Relaxed structures from a DFT study of these cases:
- an O vacancy with added H and OH near the interface of amorphous SiO2 on monolayer MoS2
- an O vacancy near the interface of amorphous SiO2 on monolayer MoS2

They can include metastable forms and reference structures, such as a clean host or a free molecule. Learned potentials proposed many of the starting structures, and made any amorphous part.

A periodic cell (H10Mo16O86S32Si41), relaxed in r2SCAN+rVV10:
185
Lattice="12.6898 0 0 0 10.9897 0 0 0 22.2049" pbc="T T T"
S 2.471 2.683 1.573
S 5.654 2.679 1.572
S 8.826 2.671 1.577
S 11.994 2.675 1.578
S 0.89 5.427 1.58
S 4.061 5.423 1.579
S 7.236 5.422 1.579
S 10.412 5.424 1.578
S 2.482 8.17 1.604
S 5.652 8.172 1.581
S 8.827 8.184 1.589
S 11.985 8.167 1.59
S 0.887 10.922 1.585
S 4.06 10.918 1.573
S 7.237 10.918 1.58
S 10.408 10.914 1.583
Mo 0.893 1.764 3.137
Mo 4.064 1.766 3.121
Mo 7.237 1.761 3.133
Mo 10.41 1.758 3.138
Mo 2.477 4.509 3.138
Mo 5.648 4.507 3.134
Mo 8.825 4.503 3.13
Mo 11.995 4.507 3.134
Mo 4.069 7.249 3.14
Mo 0.886 7.253 3.144
Mo 7.243 7.256 3.133
Mo 10.404 7.253 3.142
Mo 2.477 10.012 3.142
Mo 5.647 10.009 3.135
Mo 8.82 10.003 3.144
Mo 11.995 10.002 3.142
S 2.486 2.674 4.687
S 5.647 2.675 4.688
S 8.822 2.675 4.693
S 11.996 2.678 4.689
S 0.887 5.42 4.699
S 4.065 5.419 4.696
S 7.239 5.42 4.688
S 10.403 5.415 4.684
S 2.48 8.174 4.696
S 5.658 8.168 4.683
S 8.817 8.167 4.7
S 11.991 8.168 4.702
S 0.891 10.926 4.701
S 4.061 10.939 4.683
S 7.23 10.925 4.696
S 10.406 10.915 4.689
H 4.875 8.732 6.956
H 11.719 6.783 7.165
O 10.711 1.382 7.42
H 0.152 3.28 7.421
O 4.616 9.543 7.405
H 10.4 0.472 7.502
O 1.084 3.159 7.635
O 10.899 6.685 7.662
H 10.179 8.432 7.691
O 10.78 3.977 7.765
O 9.658 9.247 7.79
O 7.188 9.989 8.056
Si 10.246 2.566 8.423
Si 5.634 10.165 8.493
Si 10.744 5.37 8.619
O 5.219 0.718 8.689
H 8.797 2.597 8.655
Si 8.379 9.158 8.779
O 3.061 2.192 8.982
Si 1.498 2.543 9.071
O 7.92 7.642 9.099
O 9.271 5.434 9.279
O 0.652 1.189 9.447
O 5.491 3.174 9.482
O 6.543 5.484 9.505
Si 4.532 1.882 9.559
O 11.952 5.355 9.683
O 11.077 2.48 9.833
Si 7.949 6.211 9.82
O 5.541 9.399 9.912
O 8.719 9.824 10.208
O 1.184 3.598 10.282
Si 5.481 4.559 10.303
O 3.978 5.139 10.276
Si 12.014 1.274 10.376
O 1.616 6.187 10.43
O 11.112 10.91 10.381
Si 0.513 5.019 10.645
O 3.745 7.67 10.691
Si 3.103 6.252 11.046
O 4.445 1.555 11.143
Si 4.536 8.99 11.089
Si 9.655 10.768 11.088
O 8.967 1.258 11.173
O 3.445 10.16 11.337
O 8.027 6.169 11.439
O 12.481 1.574 11.9
O 5.818 4.434 11.892
O 10.476 6.038 11.985
Si 3.738 0.535 12.168
O 9.041 3.729 12.174
O 0.112 5.093 12.232
Si 8.517 2.207 12.408
Si 9.062 5.353 12.371
O 5.444 8.787 12.42
O 6.899 2.196 12.482
O 0.683 10.14 12.463
O 9.755 10.188 12.605
O 2.346 1.18 12.661
O 3.067 6.029 12.661
O 12.44 7.692 12.727
Si 0.803 0.732 12.829
Si 11.811 6.211 12.879
Si 5.989 3.379 13.097
O 4.747 0.128 13.375
Si 0.621 8.848 13.431
O 7.296 10.391 13.527
Si 5.775 9.875 13.582
O 4.586 2.868 13.732
O 2.137 8.294 13.672
O 9.024 1.422 13.755
Si 8.838 10.784 13.822
O 8.813 5.651 13.929
Si 2.714 6.817 14.031
O 0.364 0.954 14.364
O 6.803 4.005 14.361
O 11.356 6.057 14.432
O 12.674 9.366 14.846
O 1.536 6.091 14.904
O 4.078 6.923 14.915
O 5.543 9.158 15.001
Si 9.858 6.111 15.069
Si 4 2.936 15.248
O 9.31 10.173 15.222
O 2.748 3.92 15.25
O 9.288 7.553 15.523
Si 0.206 10.827 15.528
O 3.526 1.481 15.752
Si 4.77 8.034 15.864
Si 6.703 3.768 15.961
Si 1.731 4.909 16.002
O 5.128 3.524 16.266
O 9.879 5.079 16.312
Si 9.205 8.968 16.29
O 7.535 2.442 16.419
O 1.57 10.794 16.392
O 11.7 0.318 16.462
O 0.434 4.033 16.474
O 3.613 8.774 16.721
O 7.32 5.005 16.817
O 5.859 7.45 16.936
Si 2.604 0.91 16.95
O 7.819 9.178 17.129
O 10.493 8.981 17.25
O 2.365 5.539 17.362
Si 8.803 4.997 17.52
O 9.541 1.188 17.579
O 1.808 2.116 17.671
Si 11.102 0.912 17.832
Si 8.309 2.185 17.835
Si 0.541 3.125 17.843
O 3.549 0.149 18.014
Si 6.615 8.466 17.978
Si 3.797 9.542 18.139
O 11.899 2.283 18.186
O 8.911 3.611 18.345
O 9.115 6.244 18.471
O 5.392 9.412 18.54
Si 11.105 9.167 18.734
H 6.742 0.881 18.803
O 12.619 8.587 18.764
O 7.299 1.645 18.975
O 0.914 4.143 19.047
Si 2.045 5.322 18.955
O 11.214 10.775 19.004
O 2.678 8.932 19.13
O 7.342 7.878 19.299
H 3.906 4.19 19.477
O 1.475 6.663 19.618
Si 1.272 8.264 19.63
Si 8.833 7.308 19.66
O 10.04 8.405 19.709
O 3.395 4.949 19.765
O 8.821 6.621 21.115
O 0.931 8.829 21.102
H 8.059 6.1 21.387
H 1.608 8.736 21.784

A periodic cell (H10Mo16O86S32Si41, charge +3, net moment 1 μB), relaxed in r2SCAN+rVV10:
185
Lattice="12.6898 0 0 0 10.9897 0 0 0 22.2049" pbc="T T T"
S 2.583 2.628 1.638
S 5.756 2.624 1.639
S 8.929 2.616 1.63
S 12.106 2.619 1.632
S 1.003 5.369 1.634
S 4.169 5.372 1.644
S 7.336 5.366 1.637
S 10.517 5.367 1.622
S 2.594 8.117 1.645
S 5.753 8.122 1.635
S 8.928 8.123 1.627
S 12.104 8.113 1.63
S 1.006 10.868 1.643
S 4.171 10.866 1.636
S 7.339 10.865 1.637
S 10.515 10.861 1.627
Mo 0.999 1.712 3.195
Mo 4.168 1.711 3.187
Mo 7.344 1.706 3.188
Mo 10.517 1.702 3.183
Mo 2.583 4.454 3.195
Mo 5.752 4.453 3.193
Mo 8.931 4.451 3.177
Mo 12.099 4.452 3.182
Mo 0.999 7.203 3.182
Mo 4.174 7.204 3.197
Mo 7.346 7.204 3.176
Mo 10.509 7.199 3.175
Mo 2.589 9.949 3.195
Mo 8.927 9.946 3.185
Mo 12.102 9.945 3.178
Mo 5.754 9.952 3.193
S 2.586 2.623 4.745
S 5.758 2.621 4.743
S 8.936 2.622 4.732
S 12.097 2.622 4.732
S 0.993 5.371 4.739
S 4.172 5.369 4.75
S 7.349 5.37 4.733
S 10.511 5.369 4.721
S 2.584 8.118 4.745
S 5.768 8.119 4.737
S 8.928 8.111 4.727
S 12.097 8.114 4.729
S 0.996 10.865 4.74
S 4.172 10.875 4.738
S 7.347 10.866 4.74
S 10.517 10.857 4.721
O 10.58 1.409 7.308
O 4.538 9.398 7.389
H 0.109 3.423 7.504
H 10.396 0.493 7.558
O 1.036 3.149 7.557
O 11.042 6.692 7.634
H 10.11 8.341 7.625
O 9.556 9.142 7.616
O 10.782 3.997 7.688
H 4.25 8.522 7.666
H 11.93 7.044 7.762
O 7.111 9.917 7.92
Si 10.221 2.598 8.373
Si 5.579 10.113 8.435
O 5.19 0.683 8.527
H 8.778 2.683 8.624
Si 10.77 5.375 8.592
Si 8.312 9.117 8.674
O 3.053 2.161 8.836
Si 1.495 2.518 8.994
O 7.871 7.613 9.056
O 9.28 5.448 9.189
O 0.645 1.162 9.347
Si 4.517 1.838 9.444
O 5.484 3.124 9.377
O 6.565 5.417 9.437
O 11.982 5.327 9.636
O 11.092 2.462 9.738
Si 7.945 6.18 9.78
O 5.531 9.395 9.867
O 8.702 9.852 10.044
O 1.195 3.563 10.207
Si 5.491 4.497 10.229
O 3.994 5.092 10.202
Si 12.017 1.242 10.297
O 11.091 10.895 10.261
O 1.643 6.149 10.36
Si 0.543 4.986 10.61
O 3.782 7.623 10.581
O 4.422 1.486 11.015
Si 3.132 6.213 10.981
Si 9.634 10.753 10.979
O 8.96 1.247 11.082
Si 4.531 8.948 11.052
O 3.422 10.101 11.281
O 8.044 6.128 11.391
O 12.478 1.535 11.815
O 5.834 4.362 11.811
O 10.497 5.979 11.936
Si 3.725 0.493 12.084
O 9.037 3.691 12.116
O 0.141 5.056 12.186
Si 8.521 2.17 12.344
Si 9.078 5.313 12.333
O 5.437 8.746 12.376
O 0.676 10.106 12.39
O 6.901 2.146 12.455
O 9.72 10.137 12.479
O 2.341 1.153 12.574
O 3.101 6.008 12.592
O 12.447 7.653 12.665
Si 0.799 0.696 12.756
Si 11.829 6.171 12.836
Si 5.989 3.344 13.051
O 4.758 0.115 13.277
Si 0.629 8.815 13.363
Si 5.763 9.85 13.531
O 7.293 10.338 13.482
O 2.15 8.265 13.592
O 9.037 1.361 13.673
O 4.583 2.855 13.687
Si 8.844 10.719 13.736
O 8.839 5.601 13.894
Si 2.728 6.793 13.964
O 0.362 0.925 14.29
O 6.813 3.985 14.302
O 11.38 6.015 14.388
O 1.545 6.063 14.828
O 0.001 9.335 14.781
O 4.084 6.896 14.859
Si 9.887 6.064 15.033
O 5.494 9.167 14.957
O 9.36 10.109 15.122
Si 4.016 2.92 15.211
O 2.776 3.916 15.254
O 9.309 7.5 15.496
Si 0.223 10.796 15.456
O 3.549 1.464 15.717
Si 4.763 8.009 15.813
Si 6.729 3.751 15.904
Si 1.73 4.912 15.957
O 5.158 3.501 16.223
Si 9.228 8.935 16.222
O 7.553 2.411 16.35
O 9.914 5.044 16.289
O 1.59 10.776 16.316
O 11.726 0.279 16.412
O 0.446 4.015 16.427
O 3.6 8.713 16.698
O 7.352 4.975 16.772
Si 2.612 0.887 16.901
O 5.878 7.436 16.865
O 7.838 9.172 17.051
O 10.507 8.95 17.206
O 2.322 5.581 17.324
O 9.557 1.141 17.516
Si 8.831 4.951 17.486
O 1.81 2.086 17.629
Si 11.124 0.886 17.771
Si 8.324 2.138 17.764
Si 0.549 3.103 17.79
Si 6.633 8.458 17.898
O 3.543 0.114 17.973
O 11.906 2.261 18.139
Si 3.805 9.508 18.093
O 8.917 3.556 18.304
O 9.138 6.168 18.486
O 5.404 9.388 18.483
H 6.709 0.848 18.659
Si 11.12 9.143 18.682
O 12.642 8.575 18.769
O 7.301 1.572 18.887
Si 2.034 5.313 18.909
O 0.914 4.124 19.003
O 11.235 10.753 18.959
O 2.685 8.918 19.113
H 4.022 4.356 19.215
O 7.372 7.87 19.22
Si 8.849 7.297 19.602
Si 1.301 8.225 19.618
O 3.404 4.921 19.685
O 1.465 6.625 19.658
O 10.061 8.387 19.679
O 8.785 6.644 21.099
H 8.191 5.89 21.159
O 1.061 8.72 21.167
H 1.012 9.677 21.257

A periodic cell (H10Mo16O86S32Si41), relaxed in HSE06+D3(BJ):
185
Lattice="12.6898 0 0 0 10.9897 0 0 0 22.2049" pbc="T T T"
S 0.903 0.014 1.513
S 4.078 0.013 1.503
S 7.254 0.012 1.513
S 10.424 0.006 1.516
S 2.49 2.768 1.5
S 5.674 2.764 1.506
S 8.844 2.756 1.512
S 12.01 2.76 1.507
S 0.907 5.512 1.509
S 4.081 5.506 1.512
S 7.252 5.503 1.521
S 10.429 5.507 1.513
S 12 8.25 1.522
S 2.501 8.253 1.538
S 5.671 8.254 1.515
S 8.843 8.265 1.522
Mo 0.91 1.847 3.043
Mo 7.255 1.844 3.048
Mo 10.428 1.842 3.05
Mo 4.081 1.85 3.031
Mo 2.494 4.594 3.047
Mo 8.845 4.586 3.049
Mo 12.014 4.593 3.045
Mo 7.262 7.339 3.049
Mo 5.664 10.093 3.047
Mo 5.665 4.589 3.05
Mo 0.903 7.336 3.054
Mo 4.087 7.332 3.053
Mo 10.421 7.337 3.056
Mo 2.495 10.097 3.051
Mo 8.835 10.084 3.057
Mo 12.012 10.084 3.053
S 0.909 0.02 4.589
S 4.077 0.036 4.571
S 7.246 0.017 4.589
S 10.422 0.007 4.579
S 2.502 2.759 4.575
S 5.663 2.756 4.582
S 8.842 2.756 4.588
S 12.017 2.765 4.573
S 0.906 5.504 4.589
S 4.08 5.502 4.589
S 7.257 5.503 4.585
S 10.425 5.499 4.581
S 2.495 8.258 4.585
S 5.673 8.253 4.575
S 8.835 8.251 4.593
S 12.009 8.251 4.593
H 4.861 8.9 6.728
H 10.751 0.513 7.21
H 0.374 2.422 7.163
H 11.724 6.703 7.187
O 11.093 1.407 7.293
O 4.606 9.662 7.253
O 1.061 2.926 7.61
O 10.692 3.946 7.744
O 10.893 6.622 7.661
H 10.125 8.277 7.689
O 9.627 9.107 7.761
O 7.161 9.893 8.003
Si 10.385 2.456 8.315
Si 5.613 10.121 8.423
H 8.947 2.202 8.455
Si 10.713 5.309 8.616
O 5.29 0.671 8.758
Si 8.357 9.098 8.753
O 3.099 2.098 9.032
Si 1.526 2.405 9.065
O 7.897 7.607 9.169
O 9.257 5.407 9.298
O 0.707 1.05 9.48
O 5.502 3.132 9.528
Si 4.572 1.823 9.61
O 6.542 5.437 9.556
O 11.933 5.273 9.663
O 5.417 9.231 9.749
O 11.146 2.379 9.761
Si 7.944 6.17 9.862
O 8.689 9.848 10.139
O 1.182 3.52 10.205
O 3.991 5.101 10.312
Si 12.044 1.174 10.364
Si 5.485 4.513 10.353
O 1.609 6.09 10.412
O 11.111 10.836 10.371
Si 0.501 4.926 10.603
O 3.674 7.618 10.786
Si 4.522 8.933 11.034
Si 3.072 6.175 11.075
Si 9.641 10.733 11.053
O 8.996 1.236 11.167
O 4.481 1.509 11.193
O 3.471 10.129 11.302
O 8.034 6.105 11.478
O 12.495 1.477 11.889
O 5.81 4.378 11.941
O 10.486 6 11.991
Si 3.751 0.471 12.179
O 9.089 3.678 12.194
O 0.101 4.997 12.19
O 5.528 8.793 12.298
Si 8.557 2.163 12.418
Si 9.088 5.299 12.39
O 6.944 2.168 12.514
O 0.719 10.05 12.479
O 9.721 10.118 12.554
O 2.356 1.104 12.665
O 3.007 5.917 12.681
O 12.473 7.604 12.742
Si 0.817 0.646 12.826
Si 11.834 6.127 12.864
Si 6.019 3.328 13.141
O 4.734 0.031 13.391
Si 0.644 8.763 13.449
Si 5.801 9.807 13.532
O 7.301 10.37 13.536
O 9.071 1.354 13.745
O 2.144 8.191 13.713
O 4.636 2.795 13.795
Si 8.853 10.722 13.797
O 8.851 5.58 13.95
Si 2.709 6.71 14.056
O 0.364 0.877 14.352
O 6.831 3.959 14.401
O 11.397 5.95 14.417
O 4.095 6.808 14.899
O 5.585 9.007 14.902
O 0.007 9.297 14.854
O 1.559 5.99 14.962
Si 9.912 6.03 15.073
O 9.345 10.087 15.178
Si 4.06 2.868 15.31
O 2.808 3.847 15.323
O 9.366 7.479 15.518
Si 0.238 10.759 15.523
O 3.593 1.417 15.819
Si 4.809 7.932 15.81
Si 6.757 3.704 15.995
Si 1.771 4.82 16.062
O 5.19 3.456 16.32
O 9.935 5.013 16.324
Si 9.24 8.899 16.26
O 7.591 2.375 16.434
O 1.616 10.735 16.357
O 11.754 0.25 16.48
O 0.487 3.929 16.528
O 3.672 8.708 16.656
O 7.385 4.928 16.856
O 5.894 7.358 16.886
Si 2.642 0.82 16.974
O 7.837 9.094 17.072
O 10.502 8.936 17.249
O 2.385 5.457 17.425
Si 8.874 4.911 17.538
O 9.588 1.101 17.588
O 1.841 2.002 17.721
Si 11.147 0.828 17.849
Si 8.367 2.106 17.842
Si 0.587 3.021 17.892
Si 6.649 8.371 17.926
O 3.56 0.024 18.033
Si 3.831 9.42 18.1
O 11.94 2.191 18.225
O 8.988 3.521 18.349
O 9.192 6.135 18.512
O 5.421 9.294 18.506
O 12.639 8.49 18.737
Si 11.133 9.087 18.724
H 6.791 0.823 18.812
O 7.358 1.574 18.985
Si 2.058 5.238 19.012
O 11.257 10.687 19.014
O 0.96 4.032 19.099
O 2.712 8.762 19.055
O 7.39 7.784 19.236
H 3.94 4.158 19.552
Si 1.292 8.172 19.602
O 1.446 6.567 19.662
Si 8.869 7.232 19.652
O 10.073 8.327 19.701
O 3.408 4.901 19.834
O 0.992 8.815 21.046
O 8.812 6.594 21.124
H 8.041 6.094 21.396
H 1.67 8.725 21.723
